Calculated properties

[HSE06 (partly with r2SCAN force constants) + T-matrix and Boltzmann transport] 3C-silicon carbide [#216], hydrogen interstitial (H_i), -1 charge state, 1 × 10²⁰ defects per cm³, excluding phonon scattering by free carriers (remark: the same calculation in r2SCAN missed its lab check on dopants that give free carriers; the defect's scattering is probably a little low): avg. phonon-defect relaxation rate 1/τ_def (f = 2 THz) = 0.064 ns⁻¹, avg. phonon-defect relaxation rate 1/τ_def (f = 3 THz) = 0.37 ns⁻¹, avg. phonon-defect relaxation rate 1/τ_def (f = 4 THz) = 1.4 ns⁻¹, avg. phonon-defect relaxation rate 1/τ_def (f = 6 THz) = 25 ns⁻¹, avg. phonon-defect relaxation rate 1/τ_def (f = 8 THz) = 130 ns⁻¹, avg. phonon-defect relaxation rate 1/τ_def (f = 12 THz) = 45 ns⁻¹